When silica [I41/amd] is calculated with BKS (force field), the relative energy vs. the P3221 polymorph is -90.29 meV per atom.